[r²SCAN+rVV10] Si0.5Ge0.5(100)(2×1) with two H per dimer (one on each atom), etch step (*GeH)(*Si)2SiH + HCl(g) → (*GeH)(*Si)SiHCl + *SiH (HCl breaking the Si-Si back bond), silicon atom with starting bonds of 1.49 Å to hydrogen, 2.35 and 2.36 Å to silicon and 2.46 Å to germanium, losing the 2.36 Å bond, 1.22 nm² simulation cell (remark: one random arrangement of the alloy): change Δp in the outward component of the cell's electric dipole moment from the starting surface to the activated complex = -0.22 e Å, Hirshfeld atomic charge q(Cl) of the reacting atom at the TS = -0.23 e, Hirshfeld atomic charge q(H) of the reacting atom at the TS = -0.04 e, change in surface-normal dipole per cell with products adsorbed vs. the pre-reaction surface (outward positive) = -0.14 e Å
[r²SCAN+rVV10] α-cristobalite SiO2 cut along the (101) plane and hydroxylated to 4.9 Q³ Si–OH groups per nm², etch step (*O)2SnF2 + HF(g) → (*O)SnF3···*OH (HF adding across the Sn-O back bond; once the site has reacted with 1 HF; Sn in place of the reacting Si atom; the site also has a dative bond to *OH), 1.63 nm² slab model: change in surface-normal dipole per cell with products adsorbed vs. the pre-reaction surface (outward positive) = -0.18 e Å
[r²SCAN+rVV10] (100) germanium with a 2×1 dimer reconstruction and every dimer atom singly H-terminated, etch step (*Ge)2(*GeH)GeH + HCl(g) → (*Ge)2(*GeH)GeCl + H2(g) (HCl replacing H), 1.28 nm² slab model: change Δp in the outward component of the cell's electric dipole moment from the starting surface to the activated complex = -0.15 e Å, Hirshfeld atomic charge q(Ge) of the reacting atom at the TS = 0.15 e, Hirshfeld atomic charge q(Cl) of the reacting atom at the TS = -0.27 e, Δμ per cell along the outward normal (final minus initial surface, any gaseous product removed) = -0.22 e Å
[r²SCAN+rVV10] (100) silicon with a 2×1 dimer reconstruction and every dimer atom singly F-terminated, etch step (*Si)2(*SiF)CF → the surface without it + CF2(g) (CF2 leaving, with its neighbour's F; C in place of the reacting Si atom), 1.18 nm² slab model (remark: for the first to leave a perfect terrace): Δμ per cell along the outward normal (final minus initial surface, any gaseous product removed) = 0.19 e Å
[r²SCAN+rVV10] β-Si3N4(0001) with 6.0 OH and 6.0 NH per nm², etch step (*N)2(*NH)Si(OH) + HF(g) → (*N)2SiF(OH)···*NH2 (HF adding across the Si-N back bond (to *NH)), 1.50 nm² cell (remark: the surface is metastable, as it has a lower form): change in surface-normal dipole per cell with products adsorbed vs. the pre-reaction surface (outward positive) = 0.33 e Å